Calculated properties

Formula	Functional	Remark	ΔE_v (film relative to the substrate) [eV]	ΔE_c (film relative to the substrate) [eV]
Cm B4C(010) on I-42d SiO2(110)	r2SCAN+rVV10 with HSE06 band edges	-	3.37	-0.68
tetragonal ZnGeAs2(100)/tetragonal InGaAs2(001) [zincblende (100)], fit 3	r2SCAN+rVV10	not checked against measurements	0.09	0.45
cubic Dy2O3(110)/rhombohedral LaAlO3(11-20)	r2SCAN+rVV10 with HSE06 band edges	4f levels left out	-0.11	0.13
C2/c Y2SiO5(10-1) on Pnma SrZnO2(101)	r2SCAN+rVV10 with HSE06 band edges	-	-0.87	1.84
hexagonal ZnS(10-10) [4H polytype]/tetragonal InGaP2(001) [zincblende (100)]	r2SCAN+rVV10 with HSE06 band edges	-	-0.94	0.72
I-42d ZnSnP2(101) on I-42d ZnGeP2(101)	HSE06	not checked against measurements	0.07	-0.07
Pmn21 Cu2ZnSiS4(110) on P42/mnm MnF2(101)	r2SCAN+rVV10 with HSE06 band edges	-	1.44	-0.68
cubic GaN(100)/orthorhombic Te2SO7(010)	r2SCAN+rVV10 with HSE06 band edges	-	1.58	-0.24